{"compound": "a single Al adatom on bare monoclinic HfO2(-111)", "method": "transition-state theory on r2SCAN+rVV10", "remark": "this method missed its lab check on barriers", "adatom hop rate per path along the easy diffusion direction at 25 °C [s⁻¹]": 0.0019, "adatom hop rate per path along the easy diffusion direction at 100 °C [s⁻¹]": 2.8, "adatom hop rate per path along the easy diffusion direction at 250 °C [s⁻¹]": 12000, "adatom hop rate per path along the easy diffusion direction at 400 °C [s⁻¹]": 1.2e+06}
{"compound": "α-germanium", "system": "Cd(Ge), at the measured lattice, charge -1, spin 1/2, about Cs symmetry, nucleus: Ge with 4 Ge at 2.44 to 2.46 Å, 6.25 Å from the atom with the most spin, mean of 2 alike", "method": "HSE06", "remark": "probably depends on the cell's size; sensitive to the k-mesh; the isotropic part lacks core polarization", "a_iso(⁷³Ge) [MHz]": -3.21, "⁷³Ge anisotropic hf coupling A_aniso (A∥ = A_iso + 2A_aniso) [MHz]": -1.86}
{"compound": "diamond(111), with one H on each top C atom, after replacing 18.3 H per nm² by Cl", "system": "reaction H(surface) + 1/2 Cl2(g) → Cl(surface) + 1/2 H2(g), 0.88 nm^2 surface supercell", "method": "HSE06//r2SCAN+rVV10", "remark": "r2SCAN+rVV10 missed its lab check on metals; a rebuilt layer, which a real surface needn't reach", "avg. reaction energy, zero to current coverage [eV]": 1.45}
{"compound": "sphalerite zinc(II) selenide", "system": "N(Se)–In(Zn) pair, charge 0, atom: In with 1 N at 2.12 Å and 3 Se at 2.64 to 2.65 Å, part of the defect", "method": "HSE06 ΔSCF on r2SCAN geometries", "remark": "such values missed their lab check, which had only other elements", "In 3d core-level binding energy shift relative to substitutional In on the Zn site in charge state +1 [eV]": -0.60}
{"compound": "hydroxylated α-cristobalite SiO₂(101) (single silanols, 4.9 OH/nm²)", "system": "reaction Mg-O-H* + ZrCl4 → Mg-O-ZrCl3* + HCl (next cycle's ligand exchange; following O-H* + MgCp2 → O-Mg(C5H5)* + CpH and then O-Mg(C5H5)* + H2O → O-Mg(OH)* + CpH; the grafted Mg is bonded to two O and one OH of the surface), slab area 1.63 nm² per cell", "method": "r2SCAN+rVV10", "remark": "not checked against measurements; includes a rearrangement of the surface; other bonds change too; the reference surface relaxed to a lower form; the starting fragment isn't quite the equation's; the surface rearranged as it relaxed", "energy of adsorption of the unreacted species (exothermic taken as negative) [eV]": -2.30}
{"compound": "an In vacancy near the interface of Al2O3 on In0.5Ga0.5As(110)", "system": "7.0 Å into the In0.5Ga0.5As from interface 2, the lower (110) face of In0.5Ga0.5As against Al2O3, at a site bonded to 4 As", "method": "HSE06", "remark": "one site in one model", "total spin magnetic moment (q = -1) [μB]": 0.00, "closest As–As distance across the vacancy at charge -1 [Å]": 3.47}
{"compound": "Al₂SbAs", "space_group": "#115", "system": "Si(Al), alloy with an ordered atomic arrangement", "method": "r2SCAN+rVV10 with HSE06 band edges + a hydrogenic model with r2SCAN's band mass", "remark": "spin-orbit coupling matters here, and is left out; this method missed its lab check", "charge-state transition level (+/0) referenced to the VBM [eV]": 1.31, "charge-state transition level (+/0) under the CBM [eV]": 0.02}
{"compound": "the reaction Al(EtCp)(CH3)* → Al(CH3)* + (EtCp)* on Al-terminated NiAl(100)", "method": "harmonic transition-state theory on RPBE//rev-vdW-DF2", "log10 of the backward rate constant in site⁻¹ s⁻¹ at 300 °C and unit coverages": -2.9}
{"compound": "MFM capacitor at V = 0 (film: Pca21 Hf₀.₅Zr₀.₅O₂ (001), both electrodes: TiN (111) with Ti termination)", "system": "8 cation planes thick, ordered alloy, rock-salt TiN strained to fit the film, single domain, polarization counted from cubic fluorite, with Ge in place of all the outermost cations at its top interface", "method": "PBEsol on r2SCAN+rVV10 geometries", "remark": "not checked against measurements; an interface reacted", "interface-averaged electron Schottky barrier in the up-polarized state minus that in the down-polarized state [eV]": -0.04, "E_up − E_down per unit area [J/m2]": -0.88}
{"compound": "hexagonal La₂O₃(0001) with no adsorbed species", "system": "reaction La(tfac)* + Htfac(g) → La(tfac)2* + H* (on O) (tfac = trifluoroacetylacetonate) at a top La atom (originally bonded to 6 O), 1.20 nm^2 surface supercell", "method": "r2SCAN+rVV10", "remark": "not checked against measurements; crowded by its periodic images", "reaction energy of ligand uptake [eV]": -2.60}
{"compound": "tungstic oxide", "space_group": "#14", "system": "Ir(W)", "method": "r2SCAN with HSE06 band edges", "remark": "such peaks were too low in GaN", "peak emission energy E_em for hole capture at charge -1 (if radiative) [eV]": 1.20}
{"compound": "the aqueous cleavage of the Si-Si bond of SiH(SiH3)2-SiH3 (a cluster model of silicon) by HF2⁻", "system": "6 further explicit waters, etchant at 1 mol/L, an alternative to the lowest path found, associative path", "method": "ωB97M-V/C-PCM//B3LYP-D4", "remark": "this method missed its lab check", "overall free-energy barrier ΔG‡ (25 °C, largest climb from the reactants or any earlier minimum) [kJ mol⁻¹]": 134.3}